surface reaction CCHCHCHC(C)CHC_ads → CCHC(C)CHCCHC_ads + H_ads on single-crystal Ru(10-11) by rev-vdW-DF2 => C-H bond length in the transition state (breaking bond) 1.53 angstrom, abs(ν_imag) at the TS, rigid slab 894 cm-1, q_Bader(ads) at the TS -1.93 e, ZPE correction to the forward barrier -0.17 eV